Crystal; Method; Remark; Valence-band offset (SiC minus K3Bi) [eV]
SiC (111)B (F-43m) on a K3Bi (0001) substrate; r2SCAN+rVV10 with HSE06 band edges; this method missed its lab check; -0.38